First-principles data

HSE06 hybrid DFT gives CaPdSn (P4/nmm, no. 129) a lowest optical phonon at the zone centre (negative if imaginary) of 43.46 cm⁻¹.
r2SCAN meta-GGA predicts that NbAuLi (Cmme, no. 67) (at 3 GPa) has a lowest optical phonon at the zone centre (negative if imaginary) of 44.40 cm⁻¹.
DFT (PBEsol) predicts that Hf₂Pt₂GeSn (R3m, no. 160) has a lowest optical phonon at the zone centre (negative if imaginary) of 74.73 cm⁻¹, a mean electronic relative permittivity of 16.70 and a long-wavelength refractive index (mean over directions) of 4.087.
DFT-LDA predicts that V₂Sn (I4/mmm, no. 139) (at 6 GPa) has a lowest optical phonon at the zone centre (negative if imaginary) of 190.0 cm⁻¹.
PET-OMat-S+D3(BJ) (machine-learned potential) gives In₃AlS₆ (Cm, no. 8) (at 4 GPa) (remark: doubtful) a lowest optical phonon at the zone centre (negative if imaginary) of 26.91 cm⁻¹.
r2SCAN meta-GGA predicts that SnGe₂Si₂ (Imm2, no. 44) has a lowest optical phonon at the zone centre (negative if imaginary) of 56.27 cm⁻¹.
HSE06 hybrid DFT predicts that Ba₂Mg (I4/mmm, no. 139) (on the lattice of Ba2Al) has a lowest optical phonon at the zone centre (negative if imaginary) of 62.98 cm⁻¹.
r2SCAN meta-GGA predicts that Ca₃SiO (Imma, no. 74) (-1% biaxial strain in the (001) plane) has a lowest optical phonon at the zone centre (negative if imaginary) of 18.77 cm⁻¹.
r2SCAN meta-GGA gives In3Al2Sb3As2 (R3m) a lowest optical phonon at the zone centre (negative if imaginary) of 28.51 cm⁻¹.
DFT (PBEsol) gives MgSnAsSb (R3m) a lowest optical phonon at the zone centre (negative if imaginary) of 42.58 cm⁻¹.
PET-OMat-S (machine-learned potential) predicts that MoP2 (C2/m) (+3% biaxial strain in the (001) plane) has a lowest optical phonon at the zone centre (negative if imaginary) of 164.5 cm⁻¹.
HSE06 hybrid DFT gives Cs2AsF5 (I4mm) a lowest optical phonon at the zone centre (negative if imaginary) of 46.57 cm⁻¹.